Computed values

compound, symmetry, system, theory, remark, result
Ga4AlP2As3, Cm, "Se replacing As (Se_As) (site 2 of 3), 1 in 9", SevenNet-l3i5 (machine-learned potential), -, energy of substitution -0.33 eV
Cr3B4, Immm, "(1 0 0) facet, 4.4 Å film", GGA-PBE, doubtful, ⟨d_NN⟩ 1.901 angstrom; distance between the top and bottom atomic planes of the slab 3.142 angstrom; minimum nearest-neighbour distance 1.704 angstrom